{"formula": "tetragonal V4MoMn3 intermetallic", "sg": "P4/mmm", "xc": "DFT (r2SCAN)", "electrons per atom (filled shells, V 3d)": 3.9, "band centre from the Fermi level (filled shells, V 3d) [eV]": -1.88, "electrons per atom (filled shells, Mo 4d)": 5.4, "band centre from the Fermi level (filled shells, Mo 4d) [eV]": -2.42, "electrons per atom (filled shells, Mn 3d)": 5.8, "band centre from the Fermi level (filled shells, Mn 3d) [eV]": -2.45}
{"formula": "monoclinic GdAsO3", "sg": "P21/c", "xc": "DFT (r2SCAN)", "electrons per atom (filled shells, As 4p)": 1.7, "band centre from the valence band top (filled shells, As 4p) [eV]": -4.44, "electrons per atom (filled shells, O 2p)": 4.9, "band centre from the valence band top (filled shells, O 2p) [eV]": -3.33}
{"formula": "triclinic C16H15ClN2OS", "sg": "P-1", "xc": "r2SCAN+rVV10", "electrons per atom (filled shells, C 2p)": 2.7, "band centre from the valence band top (filled shells, C 2p) [eV]": -4.88, "electrons per atom (filled shells, H 1s)": 0.6, "band centre from the valence band top (filled shells, H 1s) [eV]": -5.62, "electrons per atom (filled shells, O 2p)": 4.6, "band centre from the valence band top (filled shells, O 2p) [eV]": -3.80}
{"formula": "tetragonal Ni2PtSb (nickel platinum antimonide)", "sg": "P4/mmm", "xc": "DFT (r2SCAN)", "electrons per atom (filled shells, Sb 5p)": 3.4, "band centre from the Fermi level (filled shells, Sb 5p) [eV]": -5.64}